DFT results

[transition-state theory on r²SCAN+rVV10] Y2Si2O7 glass, one H2O molecule (remark: not checked against measurements; a learned potential made the glass; may hold only below about 10^-6 Pa; for the intact gas, which may also react with the glass; uncertain by an order of magnitude or more; a real film may be far more permeable; in some cells the gas reacts beyond the saddle, or a lower path may be missing, or what the saddle joins is unconfirmed, or the barrier is only a lower bound for its path, or one of the path's saddles is unconfirmed, so the barrier may be too low, or the top is approximate, as no saddle converged): lg P at 25 °C (permeability P in mol/(m·s·Pa), dilute permeant, median over 5 cells) = -38.2
[r2SCAN meta-GGA] α-alumina [R-3c, #167], Ag_i, net charge +1 e (remark: such values missed their lab check, which had only other elements; metastable, as the same atoms form a lower defect): initial-state chemical shift of the Al 2p binding energy with respect to the defect-free host, averaged over 2 atoms located 2.3 Å from the center of the defect = 0.86 eV, initial-state chemical shift of the Al 2p binding energy with respect to the defect-free host, averaged over 4 atoms located 2.8 Å from the center of the defect = 0.57 eV, initial-state chemical shift of the Al 2p binding energy with respect to the defect-free host, averaged over 2 atoms located 2.9 Å from the center of the defect = 0.56 eV